First-principles data

When a vacuum-separated HfO2 (101) slab containing 2 cation planes and constructed from the tetragonal structure (space group P42/nmc) (indexed on a 3.6 × 3.6 × 5.2 Å cell, bare) is calculated with r2SCAN+rVV10 (remark: not checked against measurements), the ⟨dM–O⟩ for surface μ_3-O is 2.21 angstrom, the average net atomic charge (Bader) of surface oxygen with 3 cation neighbors is -1.35 e, the ⟨dM–O⟩ for surface μ_4-O is 2.17 angstrom and the average net atomic charge (Bader) of surface oxygen with 4 cation neighbors is -1.32 e.
When a free-standing (011) film of 8 cation layers cut from monoclinic (P21/c) Hf0.5Zr0.5O2 (Hf and Zr in alternate planes, with 3 × (O replaced by 2 F) on each face per 38 Å² cell) is calculated with r2SCAN+rVV10 (remark: not checked against measurements), the ⟨M–O⟩ bond length of 3-coordinated O at the higher-vacuum-level termination is 2.08 angstrom and the average Bader charge of 3-fold cation-coordinated oxygen at the higher-vacuum-level surface is -1.28 e.